DFT results

formula & space group & theory & remark & result \\
\hline
Ti$_{3}$Al$_{2}$C$_{4}$ & R$\bar{3}$m & r2SCAN meta-GGA & - & volume 10.6 Å³ per atom \\
Sb$_{2}$Se$_{2}$S & R$\bar{3}$m & rev-vdW-DF2 & - & formation energy -0.28 eV per atom \\
SrCa3Br4F4 & P4mm & vdW-DF3-opt2 & - & formation energy -3.15 eV per atom \\
SnIr2AsSe2 & Pm & r2SCAN+rVV10 & - & net magnetic moment 0.00 μB per atom \\
AlTa$_{2}$N$_{3}$ & R3m & r2SCAN meta-GGA & - & density 11.18 g/cm³; cohesive energy 6.85 eV/atom; states at Fermi level 0.031 per eV per atom \\
Pd2Hg & Cmmm & r2SCAN meta-GGA & - & plasma energy in r2SCAN 4.94 eV; resistivity at 300 K of a square wire 8 nm wide in r2SCAN 22.7 μΩ cm; phonon-limited resistivity at 77 K by Ziman's formula 1.30 μΩ cm; rise of the phonon-limited resistivity with temperature at 300 K in r2SCAN 0.347 % per K; Drude lifetime of the electrons at 300 K in r2SCAN 30.6 fs; ratio of the highest to the lowest resistivity by direction in r2SCAN 1.28 \\
Ag2ZrBr6 & R-3 & r2SCAN+D4 & - & density-of-states mass of the electrons 8.07 mₑ; electrons' least distance to the next band, among the states near their edge 0.17 eV; electron mass in the lightest direction 1.11 mₑ; electrons' distance to the next band at their edge 0.33 eV; density-of-states mass of the holes 9.72 mₑ; holes' least distance to the next band, among the states near their edge 0.00 eV \\
HfOS & P4/nmm & r2SCAN+rVV10 & - & density-of-states mass of the electrons 0.41 mₑ; electron mass in the lightest direction 0.32 mₑ; electron mass in the heaviest direction 0.72 mₑ; electrons' distance to the next band at their edge 1.22 eV; density-of-states mass of the holes 1.22 mₑ; hole mass in the lightest direction 0.53 mₑ \\
Tl$_{3}$Se$_{4}$ & Fd$\bar{3}$m & r2SCAN meta-GGA & - & volume 30.3 Å³ per atom \\
PbHfF6 & Fm-3m & r2SCAN meta-GGA & without LO-TO splitting & highest zone-center phonon frequency 624 cm⁻¹ \\
chalcopyrite CuGaS$_{2}$ & - & r2SCAN meta-GGA & - & net magnetic moment 0.00 μB per atom \\
Sc2NCl2 & P-3m1 & rev-vdW-DF2 & - & net magnetic moment 0.00 μB per atom \\
NaIOF$_{2}$ & Cmc2$_{1}$ & r2SCAN meta-GGA & - & density 3.77 g/cm³; energy above competing phases 126 meV/atom; cohesive energy 2.96 eV/atom \\
FeCrO$_{3}$ & R$\bar{3}$ & r2SCAN+U & - & largest atomic moment 3.90 μB; magnetisation 0.47 T; lead of parallel spins over the best other order -143 meV per magnetic atom \\
CsHgSb & P-6m2 & optB86b-vdW & - & net magnetic moment 0.00 μB per atom \\
YThP2 & R-3m & PBEsol, Reuss's bound at 300 K & - & Reuss bulk modulus at 300 K by PBEsol 102 GPa \\
Cu$_{3}$Ga$_{3}$Se$_{4}$Br$_{4}$ & P$\bar{4}$ & r2SCAN meta-GGA & - & density 4.88 g/cm³; energy above competing phases 1 meV/atom; cohesive energy 3.21 eV/atom \\
SrCa$_{7}$Pd$_{2}$ & C2/m & r2SCAN meta-GGA & - & width of the hyperbolic range of photon energy 0.00 eV; chroma C* 15; lightness L* 86; redness a* -1; yellowness b* 15; least plasma energy over polarisations 2.26 eV \\
C15 Laves phase BaPd$_{2}$ & - & r2SCAN meta-GGA & - & resistivity at 300 K of a square wire 8 nm wide in r2SCAN 103.9 μΩ cm \\
VMn2B4 & Immm & r2SCAN, from the Fermi surface & - & mean plasma frequency 3.96 eV \\
HgIn2S2 & P-6m2 & r2SCAN+rVV10 & - & net magnetic moment 0.00 μB per atom \\
KCl$_{2}$F & R3m & HSE06 hybrid DFT & - & theoretical least direct gap 4.43 eV; density 1.83 g/cm³; energy above competing phases 37 meV/atom \\
Rb$_{2}$LiGdCl$_{6}$ & Fm$\bar{3}$m & r2SCAN+rVV10 & the magnetic order is undecided & net magnetic moment 0.70 μB per atom \\
Ta$_{3}$In & P4/mmm & DFT (PBEsol) & - & net magnetic moment 0.00 μB per atom \\